Simulation summary

La2O (110) surface (No. 123), d_slab = 10.2 Å by BEEF-vdW -> density of states within about 0.2 eV of the Fermi level 1.130 states/eV per atom
W4Ni9 (10-11) surface (No. 166), d_slab = 11.8 Å by GAM -> density of states within about 0.2 eV of the Fermi level 1.173 states/eV per atom
Hf3VS4Se4 (No. 6) by rVV10 -> volume 23.0 Å³ per atom
Hf2TiGeO8 (No. 3), neutral missing Hf atom (site 2 of 2), 36 atoms per supercell, pure elements as reference by vdW-DF-C09 (remark: doubtful: it includes the strain energy of another functional's geometry) -> formation energy 16.34 eV
IrAsTe (001) surface (No. 14), d_slab = 15.5 Å by r²SCAN -> mean distance to the nearest neighbour 2.487 Å, distance between the film's outermost nuclei 13.65 Å, shortest distance between two atoms 2.360 Å
wolframite InTaO4 (P2/c), Pt substituting for In, 12.5% Pt by r2SCAN+D3(BJ)-ATM -> net spin moment of the cell 1 μB, largest spin moment on one atom 0.572 μB
Nb2Cr3Al (R-3m), Cd substituting for Al, 1 in 4 by r2SCAN+rVV10 -> substitution energy 2.47 eV
Ta2W2S7Te (P3m1), P substituting for S (site 5 of 7), 1 in 21 by PET-OMat-S (machine-learned potential) (remark: doubtful: it includes the strain energy of another functional's geometry) -> substitution energy 1.89 eV
Ti2VGe2 (No. 127) by LDA -> density of states within about 0.2 eV of the Fermi level 0.613 states/eV per atom
Sn3SiO8 (P3m1) by EV93 -> mean electron effective mass 0.39 electron masses
Cs2KRhCl6 (No. 225) by GGA-PBEsol -> hole mass (harmonic mean over directions) 3.566 m_e, shear modulus (Hill average) 10.17 GPa, Young's modulus (Hill average) 26.32 GPa, elastic constant C11 48.94 GPa, elastic constant C12 7.54 GPa
Sr2CaAg2Al7 (No. 12), neutral missing Sr atom, supercell size: 36 atoms by HSE12s -> density of states within about 0.4 eV of the Fermi level 0.366 states/eV per atom
Zn2CrAl3O8 (R-3m), neutral Al-on-Zn antisite, 28-atom cell, from the pure elements by r²SCAN (remark: doubtful) -> formation energy -0.86 eV
MnFe3Si8 (No. 123), As incorporated on the Si sublattice (site 1 of 4), 12.5% As substitution by HSE06 -> density of states within about 0.4 eV of the Fermi level 0.141 states/eV per atom, spin polarisation near the Fermi level 11.76 %, net spin moment of the cell 0.741 μB, largest spin moment on one atom 0.934 μB
CaPt3P (100) surface (No. 107), d_slab = 8.0 Å by PET-OMat-S (machine-learned potential) -> surface energy 1.06 J/m²
Cu5Zn6 (001) surface (No. 71), d_slab = 11.3 Å by r²SCAN -> mean distance to the nearest neighbour 2.461 Å, distance between the film's outermost nuclei 10.11 Å, shortest distance between two atoms 2.444 Å
Rh5Cu (C2/m), (010) surface, 7.5 Å film by BEEF-vdW (remark: doubtful: it includes the strain energy of another functional's geometry) -> surface energy 2.16 J/m²
CsRb3Li2Sb2 (Pm) by r²SCAN -> mean electron effective mass 0.20 electron masses
Cd2HgZn2S5 (010) surface (No. 8), d_slab = 7.9 Å by SevenNet-0 (machine-learned potential) -> surface energy 0.32 J/m²
WRuB4 (No. 187), Hf incorporated on the W sublattice, site fraction 1/4 by GGA-PBEsol -> substitution energy 1.04 eV
ordered Sr0.8Ca0.2S (100) surface (No. 139), d_slab = 4.2 Å by GGA-PBEsol -> calculated band gap 2.78 eV
Pd5Au4Ag2 (No. 2) by r2SCAN+SOC (remark: doubtful) -> density of states within about 0.4 eV of the Fermi level 0.513 states/eV per atom
Ag4Cu (No. 123) by LDA -> density of states within about 0.2 eV of the Fermi level 0.281 states/eV per atom
Cd3HgZnS5 (R3m), (11-20) surface, 4.1 Å film by r²SCAN -> electron affinity 3.84 eV
Ge2O3 (No. 148), nanosheet, 1 layer thick by r²SCAN -> electron affinity 1.92 eV
CuInS2 (R3m), (11-20) surface, 7.8 Å film by GGA-PBEsol -> electron affinity 4.54 eV [lab value: CuInS2 (chalcopyrite, I-42d): electron affinity = 4.04 eV]
Ti2Nb3N5 (110) surface (No. 139), d_slab = 4.3 Å by GGA-PBEsol -> calculated band gap 0.00 eV
Sc2Ni6Si, thin (0001)-oriented layer, ~11 Å thick, indexed on the ordered crystal's axes by HISS -> work function 4.34 eV
Ba2VN3 (No. 64) by MS2 (remark: doubtful: it includes the strain energy of another functional's geometry) -> formation energy -1.16 eV per atom
Rh2Zn (I4/mmm) by GGA-PBEsol -> density of states within about 0.2 eV of the Fermi level 1.242 states/eV per atom, mean Fermi velocity 2.909 10⁵ m/s
HfZr2 (11-20) surface (No. 191), d_slab = 9.9 Å by HSE12s+SOC -> density of states within about 0.2 eV of the Fermi level 1.159 states/eV per atom
Ag2SnTe3 (No. 9) by LDA -> calculated widest gap near the Fermi level 0.511 eV, calculated gap between filled and empty levels 0.100 eV [lab value: Ag2SnTe3 (phase not stated): band gap = 0.08 eV (electrical)]